Simulation summary

crystal & space group & method & result \\
\hline
NbNi$_{4}$Zn & F$\bar{4}$3m, cubic & r2SCAN & intermediate principal plasma energy normalized to the largest 1; solar absorptance of a flat surface 35 %; light transmittance τ$_{v}$ of a layer of thickness 10 nm under daylight illumination 18 %; LSPR quality factor −ε′/ε″ (λ = 633 nm) 0.10; power reflection coefficient at 633 nm 55 %; absolute reflectance anisotropy between polarizations at 633 nm 0 points \\
L10 PtHg(101) slab & - & PBEsol & workfunction 5.04 eV \\